- Hf0.5Zr0.5O2:Al (6.25 cat%) in the monoclinic P21/c phase with compensating V_O on 1.56% of sites, epitaxial constraint: polar phase (001), biaxial strain 0%, orientation of lowest energy for this phase, 1 SQS, Hf15Zr15Al2O63: PBEsol (remark: not checked against measurements) direction-averaged clamped-strain static permittivity 19.0, clamped static out-of-plane κ for the long axis along the film normal and the 2-fold axis in the film plane 16.1, orientationally averaged ε∞ 5.03, lowest principal static dielectric constant at constant strain 15.8, intermediate principal static dielectric constant at constant strain 20.2, highest principal component of the static clamped-strain permittivity 21.0
- Hf0.5Zr0.5O2:Ga (6.25 cat%) in the monoclinic P21/c phase with compensating V_O on 1.56% of sites, epitaxial constraint: polar phase (111), biaxial strain -1%, orientation of lowest energy for this phase, 1 SQS, Hf15Zr15Ga2O63: PBEsol (remark: not checked against measurements; the monoclinic phase is strongly distorted) direction-averaged clamped-strain static permittivity 25.5, out-of-plane static dielectric constant at constant strain, long axis about 55° and twofold axis about 55° off the film normal, the normal lying in its acute angle 23.8, orientationally averaged ε∞ 5.08, lowest principal static dielectric constant at constant strain 17.5, intermediate principal static dielectric constant at constant strain 24.9, highest principal component of the static clamped-strain permittivity 34.2
- anatase TiO2 with 4 Ga for Ti and 4 Sb for Ti in 8 formula units, lowest arrangement found, stress-free, space group P2/c, the ideal anatase cell's axes a ≤ b, single domain at 0 K and fixed strain: PBEsol (remark: the same calculation in r2SCAN+rVV10 missed its lab check) average total (electronic + ionic) dielectric constant 11.1, static dielectric constant along a 12.2, εb(0) 12.2, static permittivity parallel to the c axis 8.77
- HfO2:Lu (6.25 cat%) in the monoclinic P21/c phase with compensating V_O on 1.56% of sites, epitaxial constraint: polar phase (001), biaxial strain 0%, orientation of lowest energy for this phase, 1 SQS, Hf30Lu2O63: PBEsol (remark: not checked against measurements) direction-averaged clamped-strain static permittivity 17.9, clamped static out-of-plane κ for the long axis along the film normal and the 2-fold axis in the film plane 15.2, orientationally averaged ε∞ 4.91, lowest principal static dielectric constant at constant strain 14.9, intermediate principal static dielectric constant at constant strain 19.1, highest principal component of the static clamped-strain permittivity 19.7
- monoclinic ZrO2, space group P21/c, with Lu on 12.5% and Nb on 12.5% of cation sites, σ = 0, single SQS configuration, Zr24Lu4Nb4O64: PBEsol direction-averaged clamped-strain static permittivity 21.8, lowest principal static dielectric constant at constant strain 17.5, intermediate principal static dielectric constant at constant strain 22.8, highest principal component of the static clamped-strain permittivity 25.2
- tetragonal (P42/nmc) phase of ZrO2 doped with Yb on 6.25% of cation sites, with 1.56% of the O sites vacant for charge compensation, σ = 0, single SQS configuration, Zr30Yb2O63: HSE06 (remark: the same calculation in r2SCAN+rVV10 missed its lab check) direction-averaged clamped-strain static permittivity 43.3, lowest principal static dielectric constant at constant strain 20.6, intermediate principal static dielectric constant at constant strain 53.4, highest principal component of the static clamped-strain permittivity 55.7
- tin-doped Hf0.5Zr0.5O2 in the polar Pca2_1 phase, Sn on 12.5% of cation sites, σ = 0, single SQS configuration, Hf14Zr14Sn4O64: LDA direction-averaged clamped-strain static permittivity 22.5, static dielectric constant along the long a axis at fixed strain 19.4, εb at fixed strain (static) 24.2, clamped static relative permittivity along the polar axis c 23.9
- P42/nmc tetragonal ZrO2:(La,Cl), La on 3.12% of cation sites, Cl on 1.56% of anion sites, σ = 0, single SQS configuration, Zr31LaO63Cl: r2SCAN (remark: the same calculation in r2SCAN+rVV10 missed its lab check; the tetragonal cell is distorted, and is tetragonal only on average; functionals disagree widely) direction-averaged clamped-strain static permittivity 43.1, lowest principal static dielectric constant at constant strain 19.2, intermediate principal static dielectric constant at constant strain 49.8, highest principal component of the static clamped-strain permittivity 60.5
- tetragonal (P42/nmc) phase of Hf0.5Zr0.5O2 doped with La on 6.25% of cation sites, with 1.56% of the O sites vacant for charge compensation, epitaxial constraint: polar phase (111), biaxial strain +1%, orientation of lowest energy for this phase, 1 SQS, Hf15Zr15La2O63: r2SCAN (remark: the same calculation in r2SCAN+rVV10 missed its lab check; the tetragonal cell is distorted, and is tetragonal only on average) direction-averaged clamped-strain static permittivity 34.9, out-of-plane static dielectric constant (constant strain, fourfold axis ~55° from the surface normal) 30.2, lowest principal static dielectric constant at constant strain 20.9, intermediate principal static dielectric constant at constant strain 35.8, highest principal component of the static clamped-strain permittivity 47.9
- TiO2 in the rutile structure, (111) film clamped to the lattice of SnO2, space group Cc, the ideal rutile cell's axes a ≤ b, single domain at 0 K and fixed strain: r2SCAN+rVV10 with PBEsol's Born charges and ε∞ (remark: this method missed its lab check; the cell is polar, so this may be a frozen ferroelectric's response; undoped rutile TiO2 comes out much too soft) average total (electronic + ionic) dielectric constant 109, zero-frequency dielectric constant for E ⊥ film plane 128, static dielectric constant along a 75.2, εb(0) 75.2, static permittivity parallel to the c axis 175
- Y/F co-substituted anatase TiO2 with 2 Y on the Ti sublattice and 2 F on the O sublattice per 8 f.u., most stable of the configurations tested, unstressed P-1 structure, axes as in ideal anatase with a ≤ b, single-domain constant-strain values at 0 K: PBEsol (remark: the same calculation in r2SCAN+rVV10 missed its lab check; the anatase cell is partly reconstructed) average total (electronic + ionic) dielectric constant 42.6, static dielectric constant along a 36.0, εb(0) 63.9, static permittivity parallel to the c axis 28.0
- polar o-HfO2 with 12.5% of the cations replaced by Fe and 3.12% of the O sites left vacant as compensation, σ = 0, single SQS configuration, Hf28Fe4O62: PBEsol (remark: the gap is narrow, which makes responses unsure) direction-averaged clamped-strain static permittivity 25.1, static dielectric constant along the long a axis at fixed strain 21.4, εb at fixed strain (static) 25.3, clamped static relative permittivity along the polar axis c 28.4